First-principles data

formula & case & method & Cl–Si separation at the saddle point for the bond that forms [angstrom] & transition-state distance of the cleaved Si-Si bond [angstrom] & TS imaginary frequency (lower bound) [1/cm] \\
\hline
Si(110) covered by a monolayer of hydrogen (one atom bound to each uppermost Si) & reaction MoCl5 → MoCl5* (in which the surface's Si-Si bond parts), cell footprint 1.25 nm² & r²SCAN+rVV10 & 2.35 & 2.76 & 191 \\